At the r²SCAN level, Ag6AlF12 (space group R-3) shows a log moment slope with log volume of 0.05 and a hydrostatic bulk modulus of 64.6 GPa.